Q: What does PBEsol give for CdMg3Sn2O8 (No. 44)?
A: The ΔH_f is -2.1 eV/atom.

Task: estimate the r²SCAN result for Li5ZrNAs2 (P4/mmm).
Answer: ΔH_f -0.9 eV/atom

Q: What does PBE give for V2SSe3 (No. 156) (remark: doubtful: it includes the strain energy of another functional's geometry)?
A: The ΔH_f is -0.7 eV/atom.

Task: estimate the PW91 result for GeZnSi2O6 (No. 146) (remark: doubtful: it includes the strain energy of another functional's geometry).
Answer: ΔH_f -2.0 eV/atom

Q: What does PBEsol give for NiCo2Si6 (No. 71)?
A: The ΔH_f is -0.6 eV/atom.

As measured, YP (Fm-3m) has a formation enthalpy of -73.7 kcal/mol (NaCl type).
Task: estimate the optB86b-vdW result for YP (No. 225) (remark: doubtful: it includes the strain energy of another functional's geometry).
Answer: ΔH_f -1.7 eV/atom

Q: What does PBE give for RuCoPtSi6 (Imm2)?
A: The ΔH_f is -0.4 eV/atom.

Q: What does rSCAN give for Ag2TaNbO6 (No. 148) (remark: doubtful: it includes the strain energy of another functional's geometry)?
A: The ΔH_f is -2.2 eV/atom.

Task: estimate the LDA result for SrCaO2 (No. 123).
Answer: ΔH_f -3.3 eV/atom

Q: What does PBE give for Zn2SnSiO6 (No. 146)?
A: The ΔH_f is -1.7 eV/atom.

Q: What does PBEsol give for Pb2Sb2Te5 (No. 8)?
A: The ΔH_f is -0.2 eV/atom.

Q: What does PET-OMat-S (machine-learned potential) give for GaBAsSb (No. 160) (remark: doubtful: it includes the strain energy of another functional's geometry)?
A: The ΔH_f is 0.2 eV/atom.

Q: What does rVV10 give for TiSi2C3 (No. 156)?
A: The ΔH_f is 0.4 eV/atom.

Task: estimate the PBEsol result for Pb3STe2 (No. 139).
Answer: ΔH_f -0.4 eV/atom

Task: estimate the revTPSS result for Sr2CuO2Br (No. 166) (remark: doubtful: it includes the strain energy of another functional's geometry).
Answer: ΔH_f -2.1 eV/atom

Task: estimate the LDA result for MgTa2O6 (No. 136) (remark: doubtful: it includes the strain energy of another functional's geometry).
Answer: ΔH_f -3.3 eV/atom

Task: estimate the PBE result for CaCNi3 (No. 221).
Answer: ΔH_f 0.0 eV/atom

Q: What does PBE give for In5Al3N4P4 (No. 156)?
A: The ΔH_f is -0.2 eV/atom.

Q: What does PET-OMat-S (machine-learned potential) give for HfTiGe2Si2 (No. 22)?
A: The ΔH_f is -0.4 eV/atom.

Q: What does PBEsol give for ScInN2 (R-3m)?
A: The ΔH_f is -0.9 eV/atom.

Task: estimate the LDA result for Al2BiSe4 (No. 126).
Answer: ΔH_f -0.7 eV/atom

Q: What does PET-OMat-S (machine-learned potential) give for PtPd3CuAl3 (No. 99)?
A: The ΔH_f is -0.8 eV/atom.

Q: What does PBE give for AlGa5P6 (No. 8)?
A: The ΔH_f is -0.5 eV/atom.

Task: estimate the PBE result for Cu2HfVO4 (No. 123) (remark: doubtful: it includes the strain energy of another functional's geometry).
Answer: ΔH_f -1.4 eV/atom